First-principles data

With SCAN, we obtain for rhombohedral LaAlO₃ (R3̄c) (applied [0001]–[112̄0] shear of +4.5%) an effective mass of electrons of 0.61 m_e.
With DFT-PBEsol, we obtain for Cr1 Ta11 (Cmmm) (under biaxial strain of +1.6% in the (100) plane, other dimensions fixed) a D(E) averaged from about 0.4 eV below to about 0.4 eV above E_F of 1.285 states/eV per atom, an energy difference ΔE with respect to the unstrained lattice of 12.27 meV per atom and an average in-plane stress (σ_xx + σ_yy)/2 (tensile > 0) of 7.033 GPa.